Calculated properties

We ran r2SCAN+rVV10 on clean RuAl(110) with adsorbed WOCl$_{4}$ (non-dissociative adsorption, θ = 1.00 nm⁻²) (remark: at best metastable, as a reacted form is lower in r2SCAN+rVV10) and found that its largest change in W-O bond length on adsorption is 0.131 Å.